At the r2SCAN, against HSE06's band edges level, H at an interstitial site in Mg3NF3 (space group Pm-3m) shows a defect's donor level, below the conduction-band bottom of 1.65 eV, a defect's deepest level, from the nearer band edge of 1.65 eV, a defect's acceptor level, above the valence-band top of 3.70 eV and a formation energy of interstitial H⁺ at the valence-band top of -1.11 eV.
According to r2SCAN, Ni2SbTe (space group P-3m1) has a volume of 18 Å³/atom.
At the r2SCAN+U level, NaMg7GeV15O32 (space group P1) shows a density of 4.25 g/cm³ and an energy above competing phases of 9 meV/atom.
At the r2SCAN level, NaBiS2 (space group Ccc2) shows a volume of 24 Å³/atom.